{"compound": "Ni₃OSe₅", "space_group": "R3", "method": "HSE06", "DOS within ~0.4 eV of EF [states/eV per atom]": 0.311}
{"compound": "Cd₇STe₆", "space_group": "R3̄m", "method": "LDA", "remark": "doubtful", "DOS within ~0.4 eV of EF [states/eV per atom]": 0.395}
{"compound": "Ca₃H₂N₄Sr", "space_group": "P1", "method": "r2SCAN+SOC", "DOS within ~0.4 eV of EF [states/eV per atom]": 0.343}
{"compound": "AsPSn₂Sr₂", "space_group": "Pm", "method": "HSE06", "DOS within ~0.4 eV of EF [states/eV per atom]": 0.333}
{"compound": "Al₂Ru", "space_group": "P4/mmm", "method": "r²SCAN", "DOS within ~0.4 eV of EF [states/eV per atom]": 0.372, "highest Γ-point phonon frequency of the simulation cell [cm-1]": 411.2}
{"compound": "Pt₄S₂Se₅Te", "space_group": "P3m1", "method": "r2SCAN+D3(BJ)", "DOS within ~0.4 eV of EF [states/eV per atom]": 0.248}
{"compound": "Ga₂Hf₂VZn₂Zr", "space_group": "C222", "method": "PBEsol", "DOS within ~0.4 eV of EF [states/eV per atom]": 0.687, "arithmetic mean of the Voigt and Reuss shear moduli [GPa]": 58.68, "Young's modulus (Voigt–Reuss–Hill average) [GPa]": 152.6, "highest Γ-point phonon frequency of the simulation cell [cm-1]": 243.3, "ΔE_mix vs. I4̄m2 HfZrZnGa and I4̄m2 HfVZnGa [meV atom⁻¹]": 25.64, "Poisson's ratio νH in the Hill approximation": 0.300}
{"compound": "NiPtScZn", "space_group": "F222", "method": "optPBE-vdW", "DOS within ~0.4 eV of EF [states/eV per atom]": 0.472}
{"compound": "GeMg₃O", "space_group": "Imma", "method": "LDA", "DOS within ~0.4 eV of EF [states/eV per atom]": 0.111}
{"compound": "Cu₂Ir₂Mo₃W", "space_group": "C222", "method": "r²SCAN", "DOS within ~0.4 eV of EF [states/eV per atom]": 0.913, "highest Γ-point phonon frequency of the simulation cell [cm-1]": 229.7, "ΔE_mix vs. I4/mmm W₂IrCu and I4/mmm Mo₂IrCu [meV atom⁻¹]": -2.705}
{"compound": "Ag4O3", "space_group": "I41/amd", "system": "on the lattice of Cu4O3", "method": "LDA", "DOS within ~0.4 eV of EF [states/eV per atom]": 0.401}
{"compound": "AuCaSb", "space_group": "Amm2", "method": "r²SCAN", "DOS within ~0.4 eV of EF [states/eV per atom]": 0.264, "highest Γ-point phonon frequency of the simulation cell [cm-1]": 188.5}
{"compound": "F₈In₂Ta", "space_group": "C2/m", "method": "r²SCAN", "DOS within ~0.4 eV of EF [states/eV per atom]": 0.051}
{"compound": "Ag2PdSn", "space_group": "P4/mmm", "method": "r²SCAN", "DOS within ~0.4 eV of EF [states/eV per atom]": 0.373, "highest Γ-point phonon frequency of the simulation cell [cm-1]": 174.7}
{"compound": "Hf₂PbSe₈Zr", "space_group": "P3m1", "method": "rVV10", "DOS within ~0.4 eV of EF [states/eV per atom]": 0.225, "arithmetic mean of the Voigt and Reuss shear moduli [GPa]": 15.71, "Young's modulus (Voigt–Reuss–Hill average) [GPa]": 40.80, "elastic constant C11 [GPa]": 95.04, "elastic constant C12 [GPa]": 26.06, "elastic constant C13 [GPa]": 13.86}
{"compound": "TaMo2CrN2", "space_group": "P4mm", "method": "r²SCAN", "DOS within ~0.4 eV of EF [states/eV per atom]": 0.383, "spin polarization P close to the Fermi level [%]": 13.40, "largest local magnetic moment (spin contribution) [μ_B]": 2.416}